Computed values

At the r²SCAN level, CdCu2SiSe2Te2 (No. 42) shows a θD from the mean sound velocity of 237.0 K.

According to HSE06, NiZrSi (No. 189) (with the lattice vectors of ZrRuSi) has a calculated band gap of 0.0 eV.

At the r2SCAN+rVV10 level, Hf6CdBi2 (P-62m) shows a N(E) within ~0.2 eV of EF of 0.502 states/eV per atom.

At the rev-vdW-DF2 level, PtMoSe3Te (No. 8) shows a V/N of 22 Å3/atom.

At the MEAM (force field) level, CrMn3 (Pm-3m) shows a V/N of 12 Å3/atom.

According to RS-DDH, C10H8N2 (No. 14) has a calculated minimum direct band gap of 5.801 eV.

At the PBEsol+DMFT level, AlCdPdHf (No. 216) shows a maximum dynamically screened moment of a d shell in the paramagnetic state of 0.000 μ_B, a maximum equal-time d-shell moment of 0.758 μ_B and a mass enhancement m*/m of 1.006.

According to PBEsol, AlGaInAs3 (No. 156) has a frequency of the lowest Γ-point optical mode (negative values denote imaginary frequencies) of 42.98 cm⁻¹.

According to PBEsol, niobium diphosphide (NbP2) (No. 12) ((010) plane strained biaxially by -3%) has an energy relative to the unstrained structure of 37.32 meV/atom and a ⟨σ∥⟩ (tension positive) of -12.92 GPa.

According to PBEsol+SOC, YFe2Ge2 (I4/mmm) (+0.75% biaxial strain in the (001) plane) has a N(E) within ~0.2 eV of EF of 0.969 states/eV per atom, a maximum spin magnetic moment on a single atom of 0.422 μ_B and a largest magnitude of the atomic orbital moment μL of 0.012 μ_B.

At the r²SCAN level, Au2Sn3 (P63/mmc) shows a length of lattice vector a of 4.609 Å, a lattice constant c of 13.24 Å, a density ρ of 10.23 g/cm³ and an average nearest-neighbor distance of 2.849 Å.

According to PBEsol+U, Ag2ZnSnS4 (I-42m) has an onset of the high-absorption region (α ≥ 10/μm) of 1.911 eV, a power reflection coefficient at 589 nm of 24.58 %, a RI at 589 nm of 2.827, an imaginary part of the refractive index at 589 nm of 0.590, a RI at 193 nm of 2.202 and an imaginary part of the refractive index at 193 nm of 1.819.

At the PBEsol level, Au2PdNi3Ta2 (No. 72) (Ibam site ordering, fraction of unlike pairs = 50%) shows a N(E) within ~0.4 eV of EF of 0.721 states/eV per atom, a Voigt–Reuss–Hill shear modulus of 68.07 GPa, a Hill-averaged Young's modulus of 185.9 GPa, a highest Γ-point phonon frequency of the simulation cell of 224.6 cm⁻¹, a total-energy difference E − E(ordered C222) of -5.871 meV/atom and a polycrystalline Poisson's ratio ν (Hill average) of 0.366.

According to r²SCAN, RhPd3 (Pmmn) (remark: doubtful: the run may have ended in a false, metastable or unconverged electronic or spin state) has a N(E) within ~0.2 eV of EF of 2.176 states/eV per atom and a maximum spin magnetic moment on a single atom of 0.000 μ_B.

According to PBEsol, Hg4Sr2Ba (No. 71) (-4.5% equibiaxial strain in (001), other strain components zero) has a N(E) within ~0.2 eV of EF of 0.690 states/eV per atom, an energy relative to the unstrained structure of 29.59 meV/atom and a ⟨σ∥⟩ (tension positive) of -3.732 GPa.

At the PET-OMat-S (machine-learned potential) level, Cu3AgRu2 (No. 38) (-1.5% uniaxial deformation along [001]) shows a V/N of 14 Å3/atom.